| Crystal | Symmetry | System | Functional | Remark | Result |
|---|---|---|---|---|---|
| As2O3 | - | sheet | r2SCAN meta-GGA | doubtful: it includes the strain energy of another functional's geometry | energy of formation -1.29 eV per atom |
| Cd₂SiGeAs₄ | I4̄, no. 82 | - | r2SCAN meta-GGA | - | energy of formation -0.18 eV per atom |
| NaCa4AsO3 | P-6m2 | - | revTPSS | - | mean electron mass 0.34 electron masses |
| HfSnS₄ | P2/m, no. 10 | - | r2SCAN+rVV10 | - | calculated band gap 0.33 eV |
| MnRu3 | Cmmm | - | RPBE | - | net moment 1.05 μB per atom |
| CsCl-type LaHg | - | ε_biax = +3% in the (001) plane, all other strains zero | WC | - | density of states within about 0.2 eV of the Fermi level 1.532 states/eV per atom; mean Fermi velocity 2.858 10⁵ m/s |
| Ag₃Au | P4/mmm, no. 123 | - | r2SCAN meta-GGA | - | density of states within about 0.2 eV of the Fermi level 0.239 states/eV per atom |
| CdZn₃O₄ | Cm, no. 8 | - | DFT (PBEsol) | doubtful: the gap is so narrow that the bands may be inverted | hole mass (harmonic mean over directions) 0.199 m_e |